Simulation summary

compound  space group  theory  remark  ω_max(Γ) [1/cm]
ScRhNiSn  F-43m  BEEF-vdW  without LO-TO splitting  227